cleavage of the In–O bond of the indium silicate cluster model In(OH)2(H2O)-OSi(OH)3 by HF2⁻ in water, microsolvated by 3 extra waters, 1 mol/L etchant, metal binds the entering ligand first by ωB97M-V/SMD//B3LYP-D4 (remark: this method missed its lab check; the metal has fewer neighbors than in many solids, so may react far more easily than its film; the metal may hold too few waters; ωB97M-V's barriers on metals are below measured ones; forms with a further bridge, which can be much lower, were left out) -> Gibbs energy barrier at 25 °C (largest rise from the reactants or any minimum reached first) 35.4 kJ/mol, log10 of the Eyring rate per bond in s⁻¹ (25 °C, 1 mol/L of etchant) 6.6
Mg6 cluster adsorbed on the clean (-111) surface of monoclinic HfO2, no reaction with the surface by HSE06+D3(BJ)//r2SCAN+rVV10 (remark: the same calculation in r2SCAN+rVV10 missed its lab check; a larger cell may hold a lower, longer shape) -> energy of the heaped or upright form less the flat-lying form 0.08 eV
TaN (space group P-6m2), Au migration by the vacancy mechanism, on N's site, paired with a vacancy of N by r²SCAN -> Bader charge of Au (in the lowest state) -1.10 e, magnetic moment of Au (in the lowest state) 0 μB, relaxation volume (in the lowest state) 17.8 Å³, shortest Au-Ta distance (in the lowest state) 2.40 Å, shortest Au-N distance (in the lowest state) 2.75 Å
cleavage of the Ge–Si bond by aqueous HF2⁻ in the GeH2F-SiH3 cluster model of SiGe, 3 additional H2O treated explicitly, etchant at 1 mol dm⁻³, associative route as a second alternative to the lowest found by ωB97M-V/C-PCM//B3LYP-D4 (remark: this method missed its lab check; rough, as a constrained structure stands in for a saddle; ωB97M-V's barriers for Ge and SiGe are far above those from measured etch rates) -> Gibbs energy barrier at 25 °C (largest rise from the reactants or any minimum reached first) 153.2 kJ/mol
α-cristobalite SiO2(101) with 4.9 single silanols per nm², band of the Si-O stretch of OH bonded to Hf and Si (one mode per cell) at the reacting site after the step O-HfCl3* + MeOH → O-HfCl2(OMe)* + HCl (earlier: HfCl4 binds at O-H and loses Cl as HCl), 1.6 nm² cell by rev-vdW-DF2 (remark: the product may have lower forms) -> mean length of the stretching bonds 1.682 Å
cubic InAl3As4 (indium aluminum arsenide) (space group P-43m), Ge_In defect, atomically ordered alloy, each species in equilibrium with its pure elemental phase by r2SCAN with HSE06 band edges (remark: not checked against measurements) -> formation energy with Fermi level in mid gap 0.95 eV, most stable charge with Fermi level in mid gap 1 e
the reaction N2H4* → 2 NH2* on Mo(110) precovered with 2.3 acac per nm², 1.75 nm² cell, acac: acetylacetonate by harmonic transition-state theory on rev-vdW-DF2 (remark: this method missed its lab check on clean surfaces' barriers; the layer rearranges into a lower form than its reference; the layer has a lower arrangement that the search missed) -> log10 of the backward rate constant in s⁻¹ (300 °C, per site at unit coverages) -11.1
(2×1) phase of Cl-covered Ge(001), reaction AsH3(g) + Cl* → AsH2* + HCl(g) (exchange with a surface group; the two bonds swap partners) at a surface Ge atom, 2.56 nm² simulation cell by HSE06-D3(BJ)//r2SCAN+rVV10 (remark: not checked against measurements) -> adsorption energy before reaction (negative if bound) -0.20 eV, reaction energy (from the separated reactants to the separated products) -0.22 eV, reaction energy (from the separated reactants to the adsorbed products, before desorption) -0.30 eV, desorption energy of the gaseous product 0.08 eV